reaction Cu(hfac)(vtms)* → Cu(hfac)* + vtms* on Al-terminated θ-CuAl2(001) precovered with 1.6 CH3CH(CH2)CH3 per nm², 1.83 nm² cell, hfac: hexafluoroacetylacetonate, vtms: vinyltrimethylsilane, SiC5H12
functional: rev-vdW-DF2
remark: the layer has a lower arrangement that the search missed; the barrier may be too high, as the path starts above the reactants' lowest state; the saddle has no imaginary mode on a rigid slab; the layer rearranges into a lower form than its reference
Cu-C distance in the transition state (breaking bond): 4.02 Å
net Bader charge on the adsorbate in the transition state: -3.25 e
zero-point correction to the forward barrier: -0.04 eV

reaction Cu(CF3C(O)CC(CF3)O)* → Cu* + CF3C(O)CC(CF3)O* on Al/Cu-terminated η2-CuAl(001) (axes b < c < a)
functional: rev-vdW-DF2
remark: an earlier saddle may be higher
Cu-C distance in the transition state (breaking bond): 2.61 Å
magnitude of the transition state's imaginary frequency (rigid slab): 18 cm-1
net Bader charge on the adsorbate in the transition state: -2.41 e
zero-point correction to the forward barrier: -0.01 eV